First-principles data

[PBE+D3(BJ)] Sn4C3Ge [R3m], (11-20) face, t_film = 9.4 Å (remark: doubtful): WF = 4.53 eV
[DFT (PBEsol)] Ge2SiC [P3m1], (11-20) surface, 8.8 Å film: WF = 4.58 eV